Simulation summary

When tetragonal LaSbOSe2 [No. 129] is calculated with r2SCAN+rVV10, the ε″ (interband, 0.5 eV) is 24, the ε″ (interband, 0.75 eV) is 25, the ε″ (interband, 1 eV) is 39, the ε″ (interband, 1.25 eV) is 40, the ε″ (interband, 1.5 eV) is 12 and the ε″ (interband, 2 eV) is 10.
When orthorhombic strontium calcium telluride (SrCa3Te4) [No. 65] is calculated with r2SCAN+rVV10, the bulk modulus B_0 is 40 GPa.
When orthorhombic radium cadmium arsenide (Ra2CdAs2) [No. 36] is calculated with r2SCAN+rVV10, the volume per atom is 35 Å³ per atom.
When SrFe2Ge2 [C2/m] is calculated with DFT (r2SCAN), the average Bader charge of Sr is 1.36 e, the average Bader charge of Fe is 0.20 e and the average Bader charge of Ge is -0.88 e.
We ran DFT (r2SCAN) on Mg2ScPN4 [Pmn21] and found that its conduction-band effective mass along a is 1.0 m₀, its effective electron mass in the c direction is 1.6 m₀ and its conduction-band effective mass along b is 2.4 m₀.
When CaSc2Ga4 [Immm] is calculated with DFT (r2SCAN), the bulk modulus B_0 is 64 GPa.
We ran DFT (r2SCAN) on tetragonal Mg-Pt-Cu compound Mg2PtCu [No. 123] and found that its reflectivity (450 nm) is 69 %, its reflectivity (550 nm) is 71 %, its reflectivity (633 nm) is 72 % and its reflectivity (650 nm) is 72 %.
When monoclinic PtAsTe4 [No. 12] is calculated with r2SCAN+rVV10, the average Bader volume of Pt is 21.2 Å3, the average Bader volume of As is 20.4 Å3 and the average Bader volume of Te is 28.8 Å3.